DFT results

Calculations on the α′-Ga₂S₃ (010) surface [Cc] with HSE06, with the vacuum from r²SCAN+rVV10 yield a HSE06 ionisation potential (IP) for the lowest-energy facet of 6.63 eV and a HSE06 electron affinity of 3.65 eV.